{"compound": "dimerized Si(100) (2×1) with a single H chemisorbed on every dimer atom", "system": "recoil ejection of Si from the surface, kick along the outward normal to the Si atom, which has 4 Si-Si bonds to the surface and lies 2.61 Å below the highest atom, 1.18 nm² cell at 0 K", "method": "HSE06 on r²SCAN geometries", "remark": "the same calculation in r2SCAN missed its lab check on differences between elements' cohesive energies", "frozen-atom removal energy (to take neutral Si far away with every atom frozen) [eV]": 9.27}
{"compound": "CH₃/RuSi(110), CsCl-type, Ru/Si-terminated surface", "system": "0.97 nm² cell", "method": "RPBE//rev-vdW-DF2", "remark": "not checked against measurements", "mean adsorption energy per adsorbate (negative if bound) (1.0 per nm²) [eV]": -1.34, "mean adsorption energy per adsorbate (negative if bound) (4.1 per nm²) [eV]": -1.35, "mean adsorption energy per adsorbate (negative if bound) (6.2 per nm²) [eV]": -1.24, "mean adsorption energy per adsorbate (negative if bound) (7.2 per nm²) [eV]": -1.23, "mean adsorption energy per adsorbate (negative if bound) (8.2 per nm²) [eV]": -1.15, "mean adsorption energy per adsorbate (negative if bound) (9.3 per nm²) [eV]": -1.02}
{"compound": "MoSi₂ (molybdenum disilicide)", "system": "ledge along [1-11] on the (110)-oriented surface, C11b structure, unreconstructed, one layer high, from the vicinal (2 1 -1) surface with terraces 5.9 Å wide, lowest-energy edge termination in PBEsol at midway chemical potentials, whose least coordinated atom is Si with 5 neighbours, stoichiometric", "method": "LDA on rescaled PBEsol geometries", "remark": "the same calculation in r2SCAN+rVV10 missed its lab check", "step formation energy per period [meV]": 569, "step formation energy per length [meV/Å]": 126.5}
{"compound": "bare β-Ga2O3(010)", "system": "reaction Ga* + 3 H(Me2amd)(g) → Ga vacancy holding 3 H + Ga(Me2amd)3(g) (Me2amd = N,N'-dimethylacetamidinate) at a top Ga atom (originally bonded to 3 O), 1.37 nm² cell", "method": "ωB97M-V//r²SCAN+rVV10", "remark": "r2SCAN+rVV10 missed its lab check on which materials etch; the surface is metastable, as it has a lower form", "overall reaction energy per atom removed [eV]": -2.59}
{"compound": "hydroxylated m-HfO₂(-111) with terminal and bridging OH coverages of 2.3 and 2.3 nm⁻²", "system": "surface O atom (bonded to H, O and Hf; donating an H bond to F; 0.2 Å below the adsorbate-free surface's top heavy atom) beside reacted XeF2 (split into Xe (on Hf) and 2 × F (on Hf)), coverage 0.76 per nm²", "method": "HSE06 ΔSCF on r²SCAN+rVV10 geometries", "remark": "its lab check passed, but had no case like this; other products may be lower; less sure, as electrons probably drifted into a level that the hole pulls down", "core-level O 1s binding energy (from the vacuum level of the adsorbate-free surface, calibrated to one measured line) [eV]": 539.18, "core-level O 1s binding-energy shift (relative to the substrate's own line) [eV]": 3.99}
{"compound": "aqueous cleavage of the Si-N bond of Si(OSi(OH)3)(OH)2-NHSiH3 (a cluster model of nitride with silica on it) by F⁻", "system": "3 further explicit waters, etchant at 1 mol/L, associative path", "method": "PBE0-D3(BJ)/SMD//B3LYP-D4", "remark": "this method missed its lab check", "Gibbs energy of the product complex relative to the separated reactants (25 °C) [kJ/mol]": -19.0}
{"compound": "amorphous SiBCN with 8 at.% H (Si₂₈B₂₄N₅₄C₈H₁₀ model)", "system": "reaction B-N + H2O → B-OH + H-N of one molecule with one B-N bond, at one 1.51 Å bond picked as typical, with the attacked B bonded to 2 N and 1 C, and the leaving N to 1 B and 2 Si at angles of 124° and 140° to the bond", "method": "r²SCAN+rVV10", "remark": "barely checked against measurements; the glass is a bond-switching model; this glass's gap and easiest reactions may be those of defects; probably about 0.2 eV too low, to judge by coupled cluster on molecules", "transition-state energy (relative to the free gas and the empty glass) [eV]": 0.86, "activation barrier (from the molecule's lowest state beside the bond) [eV]": 1.43}
{"compound": "cleavage of the WF(OH)–F bond in gas-phase WF₂(OH)", "method": "CCSD(T)//ωB97X-D3(BJ)", "remark": "not checked against measurements; a ground state's spin is unsure", "bond dissociation energy at 0 K [eV]": 5.27}
{"compound": "zinc-blende aluminum arsenide", "space_group": "F-43m", "system": "point defect Al(As), in its lowest form at each charge", "method": "r²SCAN", "remark": "not checked against measurements", "lowest principal value of the elastic dipole (positive if it expands the crystal) (charge -1, Fermi level at the valence band top) [eV]": 2.5, "middle principal value of the elastic dipole (positive if it expands the crystal) (charge -1, Fermi level at the valence band top) [eV]": 6.4, "highest principal value of the elastic dipole (positive if it expands the crystal) (charge -1, Fermi level at the valence band top) [eV]": 6.4}
{"compound": "SiF₃-OSi(NH₂)₃ + HF₂⁻ reaction in water (Si–O cleavage, silicon oxynitride cluster model)", "system": "3 further explicit waters, etchant at 1 mol/L, associative path", "method": "PBE0-D3(BJ)/SMD//B3LYP-D4", "remark": "this method missed its lab check", "Gibbs energy of the reactant complex relative to the separated reactants (25 °C) [kJ/mol]": 20.8, "Gibbs energy of the first intermediate relative to the separated reactants (adduct, 25 °C) [kJ/mol]": -29.5, "Gibbs energy of the second transition state relative to the separated reactants (Si-F forms, 25 °C) [kJ/mol]": 5.4, "Gibbs energy of the second intermediate relative to the separated reactants (adduct, 25 °C) [kJ/mol]": -27.5, "Gibbs energy of the third transition state relative to the separated reactants (3 H transfers, 25 °C) [kJ/mol]": -7.3, "Gibbs energy of the third intermediate relative to the separated reactants (adduct, 25 °C) [kJ/mol]": -33.3}
{"compound": "the reaction MoHCl4* + H* → MoCl4* + H2* on Mo(110)", "method": "optB88-vdW//rev-vdW-DF2", "remark": "this method puts whole depositions too far uphill", "reaction energy (each species adsorbed separately) [eV]": -0.14}
{"compound": "beta-silicon nitride", "system": "point defect Fe(Si), charge 0, spin 2, about Cs symmetry, nucleus: Si with 4 N at 1.73 to 1.74 Å, 3.02 Å from the atom with the most spin", "method": "HSE06", "remark": "the ground state is unsure", "net spin on the atom (in its Voronoi cell) [electrons]": 0.007, "net s spin on the atom (in its PAW sphere) [electrons]": 0.001, "net p spin on the atom (in its PAW sphere) [electrons]": 0.002, "net d spin on the atom (in its PAW sphere) [electrons]": 0.001}